Computed values

1. Ru(0001), with a quarter layer of O in hcp hollows (2×2), surface Ru atom (bonded to 9 Ru, and to Cl of the adsorbate; 1.2 Å below the adsorbate-free surface's top heavy atom; one of 4 alike) beside reacted BCl3 (split into BCl2 (on O and Ru) and Cl (on Ru)), coverage 0.99 per nm²: PBEsol ΔSCF on r²SCAN+rVV10 geometries (remark: its lab check passed, but had no case like this; other products may be lower) core-level Ru 3d5/2 binding energy (from the Fermi level, calibrated to one measured line) 279.73 eV, core-level Ru 3d5/2 binding-energy shift (relative to the substrate's own line) -0.26 eV
2. clean RuAl(110), surface Ru atom (bonded to 6 Al and 4 Ru, and to Cl of the adsorbate; 0.1 Å above the adsorbate-free surface's top heavy atom; one of 2 alike) beside reacted SiH3Cl (split into SiH (on Ru), 2 × H (on Ru) and Cl (on Al and Ru)), adsorption density 1.00 nm⁻²: RPBE ΔSCF on r²SCAN+rVV10 geometries (remark: its lab check passed, but had no case like this; its calibration, in a metal, may not carry over; other products may be lower) core-level Ru 3d5/2 binding energy (from the Fermi level, calibrated to one measured line) 278.70 eV